Crystal; Case; Method; Remark; Segregation energy from the film's middle (negative if favorable) [eV per Lu]
slab model of the tetragonal HfO2 (101) surface (P42/nmc, free-standing, 6 cation layers); hkl for a 3.6 × 3.6 × 5.2 Å cell, adsorbate-free, 2 Hf → Lu substitution + 1 O vacancy per 45 Å² cell, Lu in cation layer 2 (surface = 1); one-shot HSE06 on r2SCAN+rVV10 orbitals and geometries; "the same calculation in r2SCAN+rVV10 missed its lab check; the doped film is only metastable; includes the doped film's leaving its phase with the dopants in the middle"; -0.062